Computed values

* ScSnSbTe4, sheet: optB88-vdW electron affinity χ 3.8 eV
* NbTiN2 [No. 156]: PBE calculated E_gap 0.0 eV
* ordered W0.5Mo0.5Si2(100) surface [No. 12], 7.8-Å-thick slab: PBE electron work function 4.5 eV
* PtCu4 [Immm], (001) surface, 13.2 Å film: LDA (remark: doubtful: it includes the strain energy of another functional's geometry) γ_surf 2.5 J m⁻²
* Pt3CoGe2Si2 [No. 6]: PBEsol a-axis lattice constant 5.505 Å, cell parameter along the b axis 3.550 Å, cell parameter along the c axis 5.971 Å
* TaTiSi4 [No. 38], neutral Ta-on-Ti antisite (Ta_Ti), supercell of 30 atoms: PBEsol DOS within ~0.4 eV of EF 0.428 states/eV per atom
* zincblende Sn0.5Ge0.5: GFN1-xTB (tight binding) bulk modulus B0 65 GPa
* NiB [Cmcm]: PBE DOS within ~0.2 eV of EF 0.281 states/eV per atom, mean Fermi velocity ⟨vF⟩ 4.835 10⁵ m/s